Calculated properties

According to PET-OMat-S (machine-learned potential), InPSnS (R3m) has a compression modulus of 32 GPa.